DFT results

CaTiP2O8 in C2/m by RPA@r2SCAN → enthalpy of formation -2.86 eV atom⁻¹
AgAlSnSe4 in I-4 by PET-OMAD-S (machine-learned potential) → enthalpy of formation -0.46 eV atom⁻¹
In7GaP2As6 in Pmm2 by DFT (LDA) (remark: doubtful: it includes the strain energy of another functional's geometry) → enthalpy of formation -0.21 eV atom⁻¹
Ge$_{2}$Si$_{4}$V$_{3}$ in C2 by SCAN+rVV10 (remark: doubtful: it includes the strain energy of another functional's geometry) → enthalpy of formation -0.36 eV atom⁻¹
AuRh$_{7}$ in Fm-3m by LDA+SOC (remark: doubtful: it includes the strain energy of another functional's geometry) → enthalpy of formation 0.12 eV atom⁻¹
Cr$_{2}$NiS$_{4}$ in C2/m by DFT (r2SCAN) (remark: doubtful: it includes the strain energy of another functional's geometry) → enthalpy of formation -0.76 eV atom⁻¹
Au$_{6}$BiPb in Pmm2 by PET-MAD-S 1.6 (machine-learned potential) (remark: doubtful: it relaxed to a cell whose proportions differ from the given one's by over 8%) → enthalpy of formation 0.02 eV atom⁻¹
Ga4N2PAs in P3m1, P3m1 order with 20% unlike pairs by hybrid DFT (HSE06) (remark: doubtful: it includes the strain energy of another functional's geometry) → enthalpy of formation -0.21 eV atom⁻¹
AgAl$_{4}$IrNi$_{2}$ in I4mm by SCAN (remark: doubtful: it includes the strain energy of another functional's geometry) → enthalpy of formation -0.67 eV atom⁻¹
Al$_{2}$Rh$_{2}$Si in P-3m1 by hybrid DFT (HSE06) → enthalpy of formation -0.98 eV atom⁻¹
Cu5S in C2/m by DFT (PBEsol) → enthalpy of formation 0.07 eV atom⁻¹
Br$_{2}$CaCl$_{4}$KSb in C2 by r2SCAN+rVV10 → enthalpy of formation -1.85 eV atom⁻¹